Simulation summary

When W2IrPt [Pmm2, No. 25] is calculated with RPBE (remark: doubtful: it includes the strain energy of another functional's geometry), the formation enthalpy is -0.24 eV atom⁻¹. When MgCd2Te3 [I-4m2] is calculated with DFT (PBEsol), the formation enthalpy is -0.52 eV atom⁻¹. When Ba3Sr [Fm-3m, No. 225] is calculated with DFT (PBEsol), the formation enthalpy is 0.00 eV atom⁻¹. We ran PET-OMAD-S (machine-learned potential) on Nb3Au5 [Im-3m] and found that its formation enthalpy is 0.09 eV atom⁻¹. When AgCuAl [F-43m, No. 216] is calculated with DFT (PBEsol), the formation enthalpy is 0.10 eV atom⁻¹. We ran DFT (PBEsol) on Sn4SbAs3 [Pm-3m, No. 221] and found that its formation enthalpy is -0.05 eV atom⁻¹. We ran DFT (PBEsol) on ScGaPAs [R3m, No. 160] and found that its formation enthalpy is -0.55 eV atom⁻¹. We ran r2SCAN meta-GGA on TaTiC2 [R3m, No. 160] and found that its formation enthalpy is -0.35 eV atom⁻¹.